We ran r²SCAN on r²SCAN+rVV10 geometries on a surface O atom (bonded to Si, and to Hf of the adsorbate; 0.3 Å below the adsorbate-free surface's top heavy atom) beside the adsorbed product of the step O-HfBr3* + H2S → O-HfBr2(SH)* + HBr (earlier: HfBr4 binds at O-H and loses Br as HBr) on low-cristobalite SiO2 (101) facet terminated by single silanols at 4.9/nm² (coverage 0.61 per nm²) (remark: the product may have lower forms) and found that its ground-state partial charge on O from Bader analysis is -1.43 e and its Bader charge on O in the core-hole state, including the charge of the hole is -0.82 e.